compound, case, functional, remark, result
adsorbate-free Cu(111) surface, "ordered monolayer of the thiol C12H23F3S (R-SH → RS* + ½ H2, R = 12,12,12-trifluorododecyl), 4.55 molecules per nm², 1 per cell", BEEF-vdW on rev-vdW-DF2 geometries, not checked against measurements; without the metal adatoms that real thiolates bind, energy change per molecule on reaction of the gas with the uncoated surface (negative if energy is released) -1.51 eV
adsorbate-free W(110) surface, "ordered monolayer of the alcohol C18H38O (R-OH → RO* + ½ H2, R = octadecyl), 4.72 molecules per nm², 1 per cell", r²SCAN+rVV10 on rev-vdW-DF2 geometries, not checked against measurements, energy change per molecule on reaction of the gas with the uncoated surface (negative if energy is released) -3.07 eV; WF of the uncoated surface 5.02 eV